First-principles data

According to HSE06@PBE, antifluorite Li2Te (Fm-3m) (at 0.5 GPa) has a calculated smallest direct gap of 4.005 eV.
According to PBE, a 2D slab of HfSTe (under an in-plane biaxial strain of +2%) has an energy relative to the unstrained cell of 6.336 meV/atom and a mean in-plane stress, positive in tension of 1.273 N/m.
According to r2SCAN, Al8Cu3Ir (C222) ((010) in-plane biaxial strain of +1.5%) has a density of states within about 0.4 eV of the Fermi level of 0.357 states/eV per atom and a mean in-plane stress, positive in tension of 3.206 GPa.
According to PBEsol, HfSi2N4 (Cc) (at 2 GPa) has a lattice constant a of 6.178 Å, a lattice constant b of 9.557 Å, a lattice constant c of 5.667 Å, a density of 6.579 g/cm³, a mean distance to the nearest neighbour of 1.758 Å and a shortest distance from N to its first shell of neighbours of 1.666 Å.
According to PET-OMAD-S (machine-learned potential), Al3Rh2Pt (Cmmm) has a bulk modulus of 192 GPa.
According to LAK, Zr4HfO10 (Immm) (at 12 GPa) has a calculated band gap of 4.18 eV.
At the SevenNet-l3i5 (machine-learned potential) level, SnTe2 (Fd-3m) shows a volume of 35.4 Å³/atom.
At the PBE level, CoIr (P63/mmc) (remark: not the ground state) shows a density of 16.13 g/cm³, a mean distance to the nearest neighbour of 2.605 Å, a lattice constant a of 2.665 Å, a lattice constant c of 8.406 Å and a mean distance from the Ir site to its 12 nearest neighbours of 2.635 Å.